r2SCAN+rVV10 predicts that CoPtPd$_2$Si$_5$ (P3m1) has a formation energy of -0.26 eV per atom. r2SCAN predicts that Zn$_2$Sc$_3$AlO$_8$ (R$\bar{3}$m) has a ρ of 4.403 g/cm^3, a mean distance to the closest neighbouring atom of 1.987 Å, an a-axis length of 6.121 Å, a c of 14.66 Å and an average distance from the Sc site to its 6 nearest neighbors of 2.098 Å. r2SCAN predicts that CrFe3 (Pmmn) has a Debye temperature Θ$_D$ from the average sound velocity of 652.0 K. TM gives RuCo$_3$Ag (R3m) (at 4 GPa) a density of states within about 0.2 eV of the Fermi energy of 1.141 states/eV per atom, a spin polarization P close to the Fermi level of -36.72 % and a maximum local spin moment of 1.812 μ_B. PBEsol gives Mn2PtCu8 (C2/m) (remark: not the ground state) a volume per atom of 12.1 Å^3/atom. PET-OMat-S (machine-learned potential) gives MnCu$_5$As (P4/mmm) (at 20 GPa) a volume per atom of 12.2 Å^3/atom. r2SCAN predicts that ZrTi$_2$Pd$_5$ (P4/mmm) has a ρ of 9.276 g/cm^3 and a mean distance to the closest neighbouring atom of 2.699 Å. GLLB-SC predicts that CH$_3$Cl$_3$Sn (Pnma) (+3.6% shear strain between [001] and [010]) has an average electron effective mass of 0.88 m₀. rev-vdW-DF2 predicts that beta-HgS (F-43m) has a formation energy of -0.20 eV per atom. When it is measured, the formation enthalpy is -54 kJ/mol (black, cubic, 298 K). r2SCAN predicts that Zn$_4$Pb$_3$Se$_3$Te$_4$ (R3m) (on the lattice of Zn4Hg3Se3Te4) has a mean distance to the closest neighbouring atom of 2.632 Å and an average distance from the Pb site to its 4 nearest neighbors of 2.954 Å. PBEsol predicts that BeHg$_2$Zn$_2$S$_5$ (C222$_1$) has a volume per atom of 20.3 Å^3/atom. r2SCAN+rVV10 predicts that Cu2ZrSe2Te (Imm2) (remark: doubtful) has a hole effective mass (harmonic mean over directions) of 0.695 m₀. WC gives Nb6Cr2Sn (Imm2) (+1.5% biaxial strain in the (001) plane) a density of states within about 0.2 eV of the Fermi energy of 1.076 states/eV per atom. BEEF-vdW gives MnNi7 (P-6m2) a computed bandgap of 0.00 eV. r2SCAN predicts that ZrRhGa (P6$_3$/mmc) has a volume per atom of 16.5 Å^3/atom. WC predicts that Ni$_5$PbSi (P4/mmm) has a density of states within about 0.2 eV of the Fermi energy of 0.255 states/eV per atom.